Calculated properties

Crystal  Symmetry  Method  Refractive index at long wavelengths  Electronic permittivity  Refractive index at 589 nm  Birefringence at long wavelengths  Birefringence at 589 nm  Abbe number
C7H4O2SZn  C2/c  r2SCAN+rVV10 shifted to the HSE06 gap  1.86  3.46  1.92  0.337  0.383  19
NiMgKIO6  P312  r2SCAN shifted to the HSE06 gap  1.69  2.86  1.71  0.104  0.116  39